Calculated properties

| crystal | space group | system | functional | result | observed |
|---|---|---|---|---|---|
| orthorhombic silver(I) selenide | - | (001)-oriented surface | r²SCAN+rVV10 | work function 5.3 eV | - |
| Ba2Ca(BO3)2 | C2/m | - | r²SCAN+rVV10 | depth of the self-trapped hole's level 1.87 eV; hole self-trapping energy 0.638 eV | - |
| calcite-type FeBO3 | R-3c | - | r²SCAN+U (on a learned potential's structures, which DFT didn't relax again where its forces were small, with any size correction from that potential's own relaxations) | migration barrier for O by vacancies along the easiest path 1.01 eV | - |
| ZrTa2C3 | Immm | (010)-oriented surface | r²SCAN | surface energy 1.7 J/m2 | - |
| Sc2AsTe | R-3m | (10-14)-oriented surface | r²SCAN | work function 3.5 eV | - |
| Mg2VN3 | Cmc21 | (100)-oriented surface | r²SCAN | surface energy 1.4 J/m2 | - |
| La2NiSb2 | P63/mmc | - | r²SCAN+rVV10 | bulk modulus 75 GPa | - |
| SnTe | Pnma | - | HSE | calculated least direct gap 0.70 eV; calculated band gap with spin-orbit coupling 0.18 eV | SnTe (Fm-3m): band gap 0.3 eV (0 K); SnTe (rock salt): band gap 0.18 eV (300 K, direct) |
| bcc chromium metal | - | - | r²SCAN | magnetic moment 0.0 μB/atom | - |
| orthorhombic lead zirconium oxide | - | - | r²SCAN | bulk modulus 125 GPa | bulk modulus 154 GPa (orthorhombic (I), K0' fixed at 4, Birch-Murnaghan fit, X-ray diffraction) |
| Sr2InGe | P21/m | - | r²SCAN | density 4.62 g/cm³; energy above competing phases 15 meV/atom; cohesive energy 3.11 eV/atom; states at Fermi level 0.50 per eV per atom | - |
| MgGa2Te4 | I-4 | (101)-oriented surface | r²SCAN | surface energy 0.4 J/m2 | - |
| Cd4Te3Se | Pmm2 | - | r²SCAN+rVV10 | calculated least direct gap 0.98 eV | - |
| FeBe3Cd4Sn8P16 | I-4 | - | r²SCAN | magnetic moment 0.0 μB/atom | - |
| Zr2CdAl | P4/mmm | (103) surface | r²SCAN | surface energy 1.7 J/m2 | - |
| Cd2SnGeP4 | I-4 | - | r²SCAN | binding energy of a hydrogen-like donor 6.8 meV; orbital radius of a hydrogen-like donor 79.0 Å; static permittivity that screens a point charge 13.4 | - |